First-principles data

We ran r2SCAN on Ga₄Al₂PBi₃Sb₂ [P1, No. 1] and found that its average distance from Bi to its 4 nearest neighbors is 2.740 Å.